First-principles data

## Fe2PtNiN in P4/mmm, Ru-on-Fe substitution, 1 in 12
PET-OMat-S (machine-learned potential) results
ΔE_sub: 1.13 eV

## In2Ga4BP7 in Cm, Pb-on-In substitution (site 2 of 2), 1 in 4
WC results
remark: doubtful: it includes the strain energy of another functional's geometry
ΔE_sub: 1.75 eV

## Na2TlInS4 in P2/m, Cd-on-Tl substitution, 1 in 4
r2SCAN meta-GGA results
ΔE_sub: -0.07 eV

## ruthenium dinitride (RuN2) in Pnnm, vanadium-on-Ru substitution, 1 in 8
HSE06 hybrid DFT results
remark: doubtful: it includes the strain energy of another functional's geometry
ΔE_sub: -1.84 eV

## CsMg2Cd2As3 in Pmmm, Hg-on-Cd substitution, 1 in 8
HSE06 hybrid DFT results
remark: doubtful: it includes the strain energy of another functional's geometry
ΔE_sub: 0.42 eV

## V2Ir3Pt3 in P-6m2, Fe substituting for V (site 2 of 2), 1 in 6
PET-OMat-S (machine-learned potential) results
ΔE_sub: 1.58 eV

## ZnIn2SnAs4 in I-42m, Ga-on-Zn substitution, 1 in 4
DFT-LDA results
remark: doubtful: it includes the strain energy of another functional's geometry
ΔE_sub: 0.14 eV

## calcium titanate-type magnesium aluminate, Co-on-Al substitution, 1 in 20
TM results
remark: doubtful: it includes the strain energy of another functional's geometry
ΔE_sub: 5.83 eV